Within r2SCAN, an O atom (neighbours Ga at 1.86 Å (which has 5 O), In at 2.14 Å (5 O), In at 2.17 Å (4 O); 3.58 Å from the defect) at an O vacancy holding one H (charge 0; as H on metal; the missing O was bonded to 1 In, 1 Ga and 1 Zn; nearest metals Ga at 1.8 Å, In at 2.0 Å, Zn at 2.5 Å, Zn at 2.8 Å and Ga at 3.6 Å) in amorphous InGaZnO4 (remark: not checked against measurements; a learned potential made the glass; it may ionize in a larger cell; this form is never the stable one in HSE06) is found to have a ¹⁷O isotropic hyperfine coupling constant of -69.4 MHz, a principal value of A(¹⁷O) with the smallest magnitude of -58.2 MHz, a ¹⁷O hyperfine principal value (intermediate in magnitude) of -58.4 MHz and a principal ¹⁷O HFCC (largest in magnitude) of -91.6 MHz.